First-principles data

[optB88-vdW//rev-vdW-DF2] an adlayer of atomic Ru on Ru/Si-terminated CsCl-type RuSi(110), 0.97 nm² cell (remark: not checked against measurements; lies above a mixture of thinner and denser layers in rev-vdW-DF2; the program warned about an electronic state): average formation energy per adsorbate at a coverage of 8.2 nm⁻², relative to bulk Ru = 1.12 eV, average formation energy per adsorbate at a coverage of 14.4 nm⁻², relative to bulk Ru = 0.81 eV
[transition-state theory with Eckart tunneling on r2SCAN-D4//ωB97X-D3(BJ)] protonolysis reaction Al(CH3)3 + CH3CH(CH3)OH → Al(CH3CH(CH3)O)(CH3)2 + CH4 in the gas phase (remark: the same calculation in ωB97M-V missed its lab check on rates; overstated, as the saddle lies below the reactants): log10(k∞/cm³ molecule⁻¹ s⁻¹) at 100 °C = -10.0, log10(k∞/cm³ molecule⁻¹ s⁻¹) at 200 °C = -11.0, log10(k∞/cm³ molecule⁻¹ s⁻¹) at 300 °C = -11.6, log10(k∞/cm³ molecule⁻¹ s⁻¹) at 400 °C = -12.1
[LAK + Boltzmann transport with a constant relaxation time] TaMoN in P4/nmm, r²SCAN geometry (remark: the same calculation in r2SCAN missed its lab check on Hall coefficients for a constant mean free path; the lattice has imaginary phonons at 295 K in one or more functionals; so anisotropic that a polycrystal's value can lie far from the mean): ordinary Hall coefficient R0 at 295 K in a weak field parallel to a (negative for electron-like carriers) = -1.09 ×10⁻¹⁰ m³/C, 295 K low-field ordinary Hall coefficient (B along c, electrons negative, holes positive) = -1.22 ×10⁻¹⁰ m³/C, directionally averaged low-field Hall coefficient R0 at T = 295 K = -1.14 ×10⁻¹⁰ m³/C
[RPBE on rescaled r2SCAN geometries] NiAl in Pm-3m, free-standing 0.61 nm thick (110) film, 3 atomic layers, 300 K, current along [1-10] (remark: not checked against measurements): conductance per unit width in the ballistic limit = 7.02 G₀/nm, conductance per unit cross-section in the ballistic limit = 0.880 ×10¹⁵ S/m², (G_bal/A)/(G_bal/A)_bulk = 0.883, relative conductivity σ/σ_bulk (constant-τ approximation, same τ for both) = 0.834
[DFT-r2SCAN] LaRh in Cmcm, r2SCAN-optimized geometry with lattice parameters a < c < b: areal ballistic conductance for transport normal to the (111) plane = 0.280 ×10¹⁵ S/m²
[DFT-r2SCAN] amorphous In-Ga-Zn oxide (In:Ga:Zn = 1:1:2), O atom (bonded to 1 In and 2 Zn; to 1 In and 3 Zn without the defect; 2.95 Å from the defect) at an O vacancy (charge 0; the missing O was bonded to 2 In and 1 Ga; nearest metals In at 2.0 Å, In at 2.4 Å, Ga at 2.6 Å, Zn at 3.1 Å and In at 3.8 Å) (remark: not checked against measurements; a learned potential made the glass; with the core hole its sign may differ): initial-state O 1s core-level shift (CLS) from the mean O binding energy in the defect-free film = -0.22 eV, defect-induced initial-state shift in the O 1s binding energy of the same atom = -0.52 eV
[DFT-r2SCAN] am-Ga2O3, O atom (of a hydroxyl; neighbours Ga at 1.87 Å (which has 4 O), Ga at 1.95 Å (5 O); H at 1.002 Å; 1.0 Å from the defect) at interstitial H (charge +1; as a hydroxyl; nearest metals Ga at 2.4 Å, Ga at 2.4 Å, Ga at 2.7 Å, Ga at 2.7 Å and Ga at 2.7 Å) (remark: such values missed their lab check; a learned potential made the glass; the sign means little, as η is near 1): NQCC C_Q for ¹⁷O = 6.24 MHz, electric-field-gradient (EFG) asymmetry η = 0.85
[RPBE//rev-vdW-DF2] atomic P adsorbate on the TaSi2(10-12) surface with Si termination (remark: the same calculation in rev-vdW-DF2 missed its lab check): formation energy relative to PH3(g) and H2(g) = -1.08 eV